DFT results

Crystal, Space group, Method, Average atomic basin volume of calcium from Bader analysis [Å3], Average atomic basin volume of yttrium from Bader analysis [Å3], Average atomic basin volume of hafnium from Bader analysis [Å3], Average atomic basin volume of arsenic from Bader analysis [Å3]
HfY2CaAs4, "P2/m, no. 10", r2SCAN, 13.0, 15.6, 14.9, 32.3